- In2GaTe3 (C2/m): MACE-MPA-0 (machine-learned potential) V/N 29.4 Å³/atom
- nevskite (BiSe) (P-3m1), Si substituting for Bi (site 2 of 3), 16.7% Si: r²SCAN+rVV10 a-axis lattice constant 4.064 Å, c-axis length 23.55 Å, average nearest-neighbor distance at the 6-coordinate dopant site 2.759 Å, change in cell volume per atom -6.628 %
- ZnCu5O8 (I-4m2, #119), Ni dopant on a Cu site (4-fold site), on 1 of 10 sublattice sites: HSE06 (remark: doubtful) net spin magnetisation per cell 13 μB, maximum local spin moment 1.962 μB
- Ni4Ru5CoRh2 (Cm, #8): r²SCAN+rVV10 net magnetization 0.54 Bohr magnetons per atom
- Ca4Sr2Ba (P3m1, #156), neutral Sr-on-Ba antisite defect, 28-atom simulation cell, with respect to the elemental phases: PBEsol+D3(BJ) (remark: doubtful: it includes the strain energy of another functional's geometry) E_form 0.01 eV
- TiY5N6 (C2/m, #12), O dopant on a N site (site 1 of 2), on 1 of 18 sublattice sites: r²SCAN substitution energy E_sub -2.82 eV
- IrTi4Zr(010) slab (C2/m, #12), d_slab = 4.5 Å: r²SCAN mean nearest-neighbour distance 2.539 Å, slab thickness between the outermost nuclei 2.422 Å, minimum nearest-neighbour distance 2.405 Å
- Fe4HfMg (F-43m, #216): r²SCAN density of states within about 0.4 eV of the Fermi energy 0.786 states/eV per atom, spin polarization around the Fermi energy -48.53 %, maximum local spin moment 2.450 μB
- Zn3La2Ba(101) slab (P4/mmm, #123), d_slab = 14.3 Å: PBEsol calculated energy gap 0.00 eV
- SnNiMn(110) slab (F-43m, #216), d_slab = 6.1 Å: r²SCAN+rVV10 density of states within about 0.2 eV of the Fermi energy 0.487 states/eV per atom, maximum local spin moment 4.155 μB
- Zn2MgSe3 (I-4m2, #119): r²SCAN conduction-band effective mass 0.15 m₀
- ZrHf2S4Se2, Nb dopant on a Zr site in a sheet, on 1 of 4 sublattice sites: r²SCAN net spin magnetisation per cell 1 μB, maximum local spin moment 0.590 μB
- Y2SrTe4 (Cmcm, #63), Se dopant on a Te site (next to 4 Y), on 1 of 16 sublattice sites: evGW0@PBEsol calculated largest gap near EF 1.249 eV, calculated gap between the highest occupied and lowest unoccupied levels 1.249 eV
- Al6Pd4Nb5Hf (Amm2, #38): PET-OMAD-S (machine-learned potential) V/N 16.8 Å³/atom
- wurtzite-derived zinc silicon nitride, B dopant on a Zn site, on 1 of 8 sublattice sites: HSE06 substitution energy E_sub 3.53 eV
- KCaBr3 (potassium calcium bromide) (R-3, #148), (10-11)-oriented surface, d_slab = 12.5 Å: PBEsol conduction band minimum below the vacuum level 2.00 eV